AlRu₄Ti₃ [I4/mmm], (100) surface plane, 10.7 Å thick film | DFT-HSE06 | theoretical bandgap: 0.00 eV
zircon-type scandium vanadate, Pt incorporated on the Sc sublattice, 1 out of 6 | DFT (LDA) | net spin magnetic moment per cell: 1 Bohr magnetons | max. atomic spin moment ms: 0.558 Bohr magnetons
ordered Mg₀.₈₇₅Zn₀.₁₂₅ [P6̄m2], neutral Zn vacancy, in the zinc-rich limit, using a cell of 48 atoms | rVV10 (remark: doubtful: it includes the strain energy of another functional's geometry) | E_form: 1.01 eV
ordered InP₀.₈As₀.₂ [R3̄m], (112̄0) surface plane, 3.9 Å thick film | DFT (LDA) | vacuum work function: 4.91 eV